Calculated properties

[LAK on r2SCAN geometries] InGaZnO4 (amorphous, low density, 5.53 g/cm³), Zn atom (with a share of the trapped electrons; neighbours O at 1.88 and 2.10 Å; nearest metal Ga at 2.50 Å; 1.52 Å from the defect) at an O vacancy (charge 0; the missing O was bonded to 2 In, 1 Ga and 1 Zn; nearest metals Zn at 1.5 Å, Ga at 1.6 Å, In at 2.3 Å, In at 2.6 Å and Zn at 3.8 Å) (remark: such values missed their lab check; a learned potential made the glass): ⁶⁷Zn NQCC (C_Q) = -43.5 MHz, quadrupolar asymmetry = 0.89